Calculated properties

formula, case, theory, remark, net growth per cycle (GPC) of Ru at 400 °C [atoms/nm²]
"three-step thermal ALD of Ru on the Ru(0001) surface with sequential RuH₂(PF₃)₄, O₂ and H₂ exposures", "doses: 10 Pa for 2 s then 100 Pa for 10 s then 100 Pa for 10 s, with 5 s purges", a mean-field microkinetic model on RPBE//rev-vdW-DF2 (worse than guessing on published processes), "this model missed its lab check; etching; that may be false, as this functional puts deposition too far uphill; etching may be this functional's error", -1.1